Calculated properties

r²SCAN gives GdCdGa intermetallic (P6₃/mmc, #194) a formation energy of -0.52 eV/atom.

r²SCAN predicts that ordered Mn₈Sn₀.₅Ge₀.₅ (C2/m, #12) has a density of 8.812 g/cm³, a mean distance to the nearest neighbour of 2.327 Å, a lattice constant a of 8.332 Å, a lattice constant b of 7.556 Å, a lattice constant c of 7.070 Å and a β of the conventional cell of 115.0 °.

WC predicts that Ca2AuO2I (R-3m) has a computed band gap of 2.15 eV.

r2SCAN+SOC predicts that Zr4AsSe5 (C2/m) has a density of states within about 0.2 eV of the Fermi level of 0.394 states/eV per atom.